DFT results

formula & symmetry & method & remark & energy of mixing ΔE$_{mix}$ (reference states: ScRh and ScRu, both in space group Pm-3m) [meV per atom] \\
\hline
Rh2 Ru1 Sc3 & P-3m1 & DFT-r2SCAN & doubtful: it includes the strain energy of another functional's geometry & -34.91 \\